First-principles data

compound  system  functional  remark  result
an adlayer of atomic Ti on Si/Ti-terminated C54-TiSi2(131) (axes a < b < c)  1.11 nm² cell  rev-vdW-DF2  not checked against measurements; lies above a mixture of thinner and denser layers in rev-vdW-DF2  adsorbate formation energy averaged over the layer, 9.0 nm⁻², taking Ti(s) as the zero of energy for Ti 0.21 eV
adlayer of acac on the Al/Co-terminated CoAl(110) surface  1.6 nm² cell, acac: acetylacetonate  RPBE//rev-vdW-DF2  not checked against measurements; may include the slab's own magnetism  integral formation energy per adsorbate at 3.1 nm⁻² coverage, vs. CH4(g), H2O(g) and H2(g) 6.80 eV
an adlayer of SiCl on Si-terminated MnP-type RhSi(011) (axes b < a < c)  1.58 nm² cell  r2SCAN+rVV10//rev-vdW-DF2  not checked against measurements; at best metastable in rev-vdW-DF2  integral formation energy per adsorbate at 11.4 nm⁻² coverage, vs. SiH4(g), HCl(g) and H2(g) -1.11 eV
atomic O adlayer on W(110)  supercell area of 1.14 nm²  RPBE//rev-vdW-DF2  the surface itself rearranges; lies above a mixture of thinner and denser layers in rev-vdW-DF2; may be far too high, as forms that rebuild the surface were set aside  average formation energy per adsorbed species at 15.8 per square nanometre, relative to O2 in the gas phase -3.18 eV